DFT results

| Crystal | Functional | Remark | Zero-point correction to the barrier to pass through the sheet from where it lands (from above) [eV] |
|---|---|---|---|
| single S atom on free-standing single-layer 1H-WSe2 with a monovacancy in the upper Se plane | r2SCAN+rVV10 | bonds of the sheet break open; the atom probably desorbs more easily than it passes | -0.02 |